compound	space group	method	remark	result	lab value
scandium aluminate (ScAlO₃)	#148	WC	-	C33 320.7 GPa; C44 107.5 GPa; isotropic Poisson ratio (VRH) 0.292; polycrystalline P-wave velocity 9.281 km/s; polycrystalline transverse sound velocity 5.032 km/s; θD from elastic constants 774.6 K	ScAlO3 (perovskite, Pnma): longitudinal speed of sound 10.08 km/s (isotropic aggregate), transverse speed of sound 5.72 km/s (isotropic aggregate value)
aluminium tantalate (AlTaO₄)	#13	LAK	doubtful: it includes the strain energy of another functional's geometry	formation energy per atom -3.29 eV per atom	-